Simulation summary

| Formula | Symmetry | Method | Result |
|---|---|---|---|
| hexagonal Al2IrZr6 | P-62m, hexagonal | r²SCAN | states at the Fermi level per eV per atom of its element (Zr 4d) 1.25; states at the Fermi level per eV per atom of its element (Ir 5d) 0.39; states at the Fermi level per eV per atom of its element (Al 3p) 0.38 |
| triclinic AlGaMo | P1, triclinic | r²SCAN | states at the Fermi level per eV per atom of its element (Mo 4d) 0.56; states at the Fermi level per eV per atom of its element (Ga 4s) 0.018; states at the Fermi level per eV per atom of its element (Ga 4p) 0.096; states at the Fermi level per eV per atom of its element (Al 3p) 0.088 |